DFT results

Na2MgSi (P63/mmc) | r2SCAN | enthalpy of formation -0.09 eV per atom
monoclinic Ga₃IrSc₃ (C2/m) | r2SCAN | density of states at the Fermi energy 0.52 per eV per atom
ThPu4H10 (I4/mmm) | HSE06 | calculated VBM–CBM gap 0.00 eV
orthorhombic FeTiSi₂ (Immm) | r2SCAN | average Bader volume per Ti atom 9.8 Å³ | average Bader volume per Fe atom 11.9 Å³ | average Bader volume per Si atom 14.7 Å³
Sr3Ce2HfAs6 (C2/m) | r2SCAN+rVV10 | average Bader volume per Sr atom 19.6 Å³ | average Bader volume per Ce atom 20.4 Å³ | average Bader volume per Hf atom 15.1 Å³ | average Bader volume per As atom 34.8 Å³
monoclinic CaN₄H₁₆B₂ (C2/m) | r2SCAN+rVV10 | first-order pressure coefficient of the electronic gap -10.6 meV/GPa | calculated band gap volume deformation potential 0.22 eV | calculated slope of the minimum direct gap vs. ln(V/V0) 0.35 eV | inverse volume compressibility 20.6 GPa
rhombohedral ZnCs₄Sb₂ (R3̄m) | r2SCAN+rVV10 | number of 5p electrons per cesium atom in filled states 6.0 | centroid of the occupied Cs 5p PDOS (E_VBM = 0) -9.54 eV | number of 3d electrons per zinc atom in filled states 10 | centroid of the occupied Zn 3d PDOS (E_VBM = 0) -6.85 eV | number of 5s electrons per antimony atom in filled states 1.8 | centroid of the occupied Sb 5s PDOS (E_VBM = 0) -7.82 eV
monoclinic Ga₂Te₂Se (Cc) | r2SCAN+rVV10 shifted to the HSE06 gap | long-wavelength index of refraction 3.05 | electronic contribution to the dielectric constant 9.28 | refractive index at 589 nm 3.45 | birefringence Δn at long wavelengths 0.175 | 589 nm birefringence 0.441 | photon energy at which the direct absorption coefficient reaches 1 μm⁻¹ 1.27 eV
monoclinic Au₂Ba₈S (C2/m) | r2SCAN | average volume per atom 51.2 Å³ per atom
Ti2Fe3Si (P63/mmc) | r2SCAN | average volume per atom 12.9 Å³ per atom
monoclinic C₁₈H₁₈O₂S₂ (P2₁/c) | r2SCAN+rVV10 | number of 2p electrons per carbon atom in filled states 2.8 | centroid of the occupied C 2p PDOS (E_VBM = 0) -4.50 eV | number of 1s electrons per hydrogen atom in filled states 0.7 | centroid of the occupied H 1s PDOS (E_VBM = 0) -5.21 eV | number of 2p electrons per oxygen atom in filled states 4.6 | centroid of the occupied O 2p PDOS (E_VBM = 0) -3.29 eV
cubic AmPaRa₂O₆ (Fm3̄m) | r2SCAN | number of 6d electrons per protactinium atom in filled states 1.7 | centroid of the occupied Pa 6d PDOS (E_VBM = 0) -4.95 eV | number of 5f electrons per protactinium atom in filled states 1.6 | centroid of the occupied Pa 5f PDOS (E_VBM = 0) -3.77 eV | number of 6d electrons per americium atom in filled states 1.2 | centroid of the occupied Am 6d PDOS (E_VBM = 0) -4.56 eV
Sr2Pt4AgGe3 (P-4m2) | r2SCAN | λ at the reflectance dip 480 nm | minimum reflectance of the dip 40 %
Mg2NbIn4 (I4/mmm) | r2SCAN | average Bader charge of Mg 1.50 e | average Bader charge of Nb 0.08 e | average Bader charge of In -0.77 e
monoclinic Ta₅ScC₅ (C2/m) | r2SCAN | number of 3d electrons per scandium atom in filled states 1.9 | number of 5d electrons per tantalum atom in filled states 3.7 | number of 2p electrons per carbon atom in filled states 3.4 | band center ε_2p − EF of occupied C states -4.23 eV
monoclinic C₁₀H₈Br₂CuN₂ (C2/c) | r2SCAN+rVV10 | spin splitting between the valence band edges 0.17 eV | E_CBM(opposite spin) − E_CBM 0.55 eV
tetragonal Al₂GaZnLa (I4̄m2) | r2SCAN | average Bader volume per La atom 23.6 Å³ | average Bader volume per Zn atom 21.6 Å³ | average Bader volume per Ga atom 25.3 Å³ | average Bader volume per Al atom 15.8 Å³
trigonal TiPtMnO₆ (P3̄1c) | r2SCAN+U | nearest-neighbour Mn–O distance 1.92 Å | nearest-neighbour Ti–O distance 1.95 Å | nearest-neighbour Pt–O distance 2.01 Å
orthorhombic CuGd₂CsSeS₃ (Cmcm) | r2SCAN+rVV10 | calculated VBM–CBM gap 1.33 eV
tetragonal Ca₂Ba₂SbAsO (I4mm) | HSE06 | calculated Eg (direct) 0.98 eV | calculated Eg^SOC 0.79 eV | calculated minimum direct band gap with spin-orbit coupling 0.79 eV
orthorhombic TiMgB₄ (Immm) | r2SCAN | stiffness coefficient c44 151 GPa | stiffness coefficient c55 162 GPa | stiffness coefficient c66 256 GPa
monoclinic Al₂Te₅ (C2/m) | r2SCAN+rVV10 | electric field gradient Vzz at Al -1.62 ×10²¹ V/m² | η of the EFG at Al 0.04 | Al quadrupolar coupling constant CQ (absolute value) 5.73 MHz | highest NQR transition frequency for Al 1.72 MHz
tetragonal MoGaSbO₆ (P4₂nm) | r2SCAN | conduction-band effective mass 8.00 m0
orthorhombic CsCmMo₂O₈ (Pccm) | r2SCAN | magnitude of the Cm spin magnetic moment with spin-orbit coupling 6.25 μ_B